Compound; System; Functional; Remark; per-cell infrared absorption intensity for light polarized normal to the surface [km/mol]
alpha-cristobalite SiO2 (101) surface carrying 4.9 × 10¹⁴ single silanols/cm²; "band of the O-H stretch of hydrogen-bonded OH bonded to Hf (mixed with the O-H stretch of weakly hydrogen-bonded OH bonded to Si; one mode per cell) at the reacting site after the step O-HfBr3* + H2O → O-HfBr2(OH)* + HBr (earlier: HfBr4 binds at O-H and loses Br as HBr), 1.6 nm² surface cell"; r2SCAN+rVV10; "not checked against measurements; the product may have lower forms"; 38